Q: What does HSE06-D3//r2SCAN+rVV10 give for AlMeCl2 adsorbed on α-cristobalite SiO2(101) with 2.4 OSiMe3 and 2.4 OH per nm² (coverage 0.61 per nm², intact) (remark: not checked against measurements; distant slab atoms move, so it may depend on the cell's size; one of several forms of this termination; counts from the monomer, though the vapour can be largely dimers)?
A: The adsorption energy, defined as E(adsorbate/surface) − E(surface) − E(free adsorbate) is -1.46 eV.

Task: estimate the ωB97M-V//r2SCAN+rVV10 result for Ta(NMe2)5 adsorbed on Si(110), with one H on each top Si atom (coverage 0.80 per nm², intact) (remark: not checked against measurements).
Answer: adsorption energy, defined as E(adsorbate/surface) − E(surface) − E(free adsorbate) -0.80 eV

Task: estimate the ωB97M-V//r2SCAN+rVV10 result for butanal adsorbed on amorphous Al2O3 with 7.2 OH per nm² (coverage 0.90 per nm², intact) (remark: not checked against measurements; one small patch, and a learned potential made the glass; the surface is metastable, as it has a lower form).
Answer: adsorption energy, defined as E(adsorbate/surface) − E(surface) − E(free adsorbate) -1.22 eV

Q: What does RPBE-D3//r2SCAN+rVV10 give for ZrCl4 adsorbed on amorphous HfO2 with 6.7 OH per nm² (coverage 0.84 per nm², intact) (remark: not checked against measurements; one small patch, and a learned potential made the glass; a bond of the surface opens)?
A: The adsorption energy, defined as E(adsorbate/surface) − E(surface) − E(free adsorbate) is -1.97 eV.

Q: What does optB88-vdW//rev-vdW-DF2 give for Mo(321) with adsorbed SiHCl$_{3}$ (remark: the same calculation in rev-vdW-DF2 missed its lab check; some starts fell apart, so it may be short-lived)?
A: The energy of adsorption (negative = exothermic) is -0.92 eV and the E$_{f}$ [HCl(g)/SiH$_{4}$(g)/H$_{2}$(g) reference] is -3.41 eV.